formula & space group & functional & mean atomic volume [Å³ per atom] \\
\hline
Tl2ScPaTe4 & P2/m & r²SCAN+rVV10 & 33 \\